Simulation summary

B3LYP-D4/C-PCM with no outer waters predicts that the water-solvated [Co(C4H3O6)(H2O)3] complex (octahedral, singlet, ligand bound by 1 alcohol O and 2 carboxyl O, protonated at alcohol O; ligand, in any protonation state: L-tartrate) has a highest harmonic wavenumber of 3795 cm-1.

B3LYP-D4/C-PCM with no outer waters predicts that [WO3(C3H4O3)]²⁻ dissolved in water (distorted trigonal bipyramidal, singlet, ligand bound by 1 alcohol O and 1 carboxyl O; ligand, in any protonation state: L-lactate) has a highest harmonic wavenumber of 3131 cm-1.